Calculated properties

HfTiMo2S8 (C2/m) by PBE → density of states within about 0.4 eV of the Fermi energy 0.553 states/eV per atom
IrAl2 (I4/mcm), using the IrCo2 cell parameters by revPBE → density of states within about 0.4 eV of the Fermi energy 0.450 states/eV per atom
Ge (I4/mmm), started as I4/mmm by r2SCAN → density of states within about 0.4 eV of the Fermi energy 0.432 states/eV per atom, energy difference ΔE relative to the diamond-type (A4) structure 548.9 meV/atom
Ni2CuSn (P4/mmm), P4/mmm site ordering, fraction of unlike pairs = 33% by PBE → density of states within about 0.4 eV of the Fermi energy 0.565 states/eV per atom, energy per atom referenced to the Fm-3m atomic arrangement 106.6 meV/atom
Ta5NbRu6 (C2/m), at p = 6 GPa by WC → density of states within about 0.4 eV of the Fermi energy 0.840 states/eV per atom
ZrVO4 (Pmc21), ferromagnetic configuration by PBEsol → density of states within about 0.4 eV of the Fermi energy 0.230 states/eV per atom, spin polarization near the Fermi level 76.07 %
VW4Si10 (I4/mmm), at p = 8 GPa by LDA → density of states within about 0.4 eV of the Fermi energy 0.205 states/eV per atom
Y5Si3 (P63/mcm) by LDA → density of states within about 0.4 eV of the Fermi energy 0.684 states/eV per atom
Sn2Re2S7Se (P3m1) by SCAN → density of states within about 0.4 eV of the Fermi energy 0.297 states/eV per atom
SnZr2MoS8 (P3m1) by MS2 → density of states within about 0.4 eV of the Fermi energy 0.233 states/eV per atom
AgInSnO4 (Pmc21) by PBEsol → density of states within about 0.4 eV of the Fermi energy 0.042 states/eV per atom
Nb5C6 (P63/mcm), using the Nb5N6 cell parameters by LDA → density of states within about 0.4 eV of the Fermi energy 0.390 states/eV per atom